DFT results

HSE06 gives O-deficient site (V_O) with 2 H added, close to the a-Al2O3/a-SiO2 interface (2.6 Å deep in a-Al2O3, measured from interface 1) (remark: one site in one model; the passivant doesn't stay bonded at the defect) a net spin moment (charge state +4) of 0.00 μB.

HSE06-D3(BJ) on r2SCAN+rVV10 geometries predicts that P/1H-WS2 (one P atom, pristine free-standing monolayer) (permeation TS) (remark: the spin state depends on the k-mesh) has a net spin moment of 1 μB and a computed gap between the filled and empty levels at Γ (in a periodic sheet of 81 atoms) of 0.33 eV.